First-principles data

2-cation-layer free-standing (111) slab of cubic P4̄3m HfO₂, bare
functional: r2SCAN+rVV10
remark: not checked against measurements; the film left that phase as it relaxed, and what it became depends on the search
average Bader charge per cation in cation layer 1 from each surface, both sides averaged: 2.68 e

slab model of the tetragonal ZrO₂ (100) surface (P42/nmc, free-standing, 8 cation layers), indexed on a 3.6 × 3.6 × 5.2 Å cell, with 3 × (O replaced by 2 F) on each face per 37 Å² cell
functional: r2SCAN+rVV10
remark: not checked against measurements; it may have no barrier to the lower form; only metastable
mean cation q_Bader (cation layer 1 from the higher-E_vac face): 2.76 e
mean cation q_Bader (cation layer 2 from the higher-E_vac face): 2.70 e
mean cation q_Bader (cation layer 3 from the higher-E_vac face): 2.68 e
mean cation q_Bader (cation layer 4 from the higher-E_vac face): 2.69 e
mean cation q_Bader (cation layer 5 from the higher-E_vac face): 2.69 e
mean cation q_Bader (cation layer 6 from the higher-E_vac face): 2.70 e